Calculated properties

## B<sub>2</sub>PSb (C2/m)
HSE12s results
DOS near E<sub>F</sub> (about ±0.2 eV): 0.338 states/eV per atom
mean Fermi speed: 11.23 10⁵ m/s

## Pb<sub>2</sub>CuO<sub>2</sub>F<sub>2</sub> (I4/mmm)
r2SCAN meta-GGA results
formation energy from the elements: -1.6 eV per atom

## InGa<sub>5</sub>TlSb<sub>7</sub> (R3m)
DFT (PBEsol) results
mean atomic volume: 31 A^3/atom

## Tl2H2I3Br (Fmm2), +1% biaxial strain in the (001) plane, other dimensions held
HSE06 hybrid DFT results
computed bandgap energy: 3.0 eV

## BeHg<sub>3</sub>TeS<sub>3</sub> (R3m)
GAM results
remark: doubtful: this method may have relaxed the cell to another structure than the given one
mean atomic volume: 28 A^3/atom

## KYTe<sub>2</sub> (R-3m)
r2SCAN meta-GGA results
largest normal-mode wavenumber at the simulation cell's Brillouin-zone center: 182.8 cm^-1

## La<sub>2</sub>NSeF (C2/m)
DFT (PBEsol) results
mean electronic dielectric constant ε<sub>∞</sub>: 6.278
n<sub>avg</sub> (long-wavelength limit, mean over directions): 2.506

## SnZrSiGeO<sub>7</sub> (P1)
MACE-MPA-0 (machine-learned potential) results
remark: without LO-TO splitting
maximum zone-center phonon frequency (no LO-TO splitting): 894 cm^-1

## ordered Ga<sub>0.2</sub>Al<sub>0.8</sub>P (I-4m2)
DFT-LDA results
computed bandgap energy: 1.4 eV

## VSTe (R-3m)
rVV10 results
remark: without LO-TO splitting
maximum zone-center phonon frequency (no LO-TO splitting): 306 cm^-1

## RbLiZnO<sub>2</sub> (P3m1)
TM results
hole effective mass (harmonic mean over directions): 1.287 mₑ

## Pt<sub>5</sub>Cu (Amm2)
r2SCAN meta-GGA results
DOS near E<sub>F</sub> (about ±0.4 eV): 1.335 states/eV per atom
largest normal-mode wavenumber at the simulation cell's Brillouin-zone center: 192.7 cm^-1